DFT results

crystal; space group; system; functional; result
tetragonal NiCo₂Si₆(100); I4/mmm; 3.8-Å-thick slab; r²SCAN; vacuum work function 4.81 eV
trigonal ZrPCl; P3m1; freestanding sheet, layer count 3; WC; calculated minimum vertical band gap 0.724 eV